* Rh$_{2}$CoSn(112) (#139): r²SCAN work function 4.72 eV
* MnVTe3 (P21/m), (10-2) surface: r²SCAN work function 5.22 eV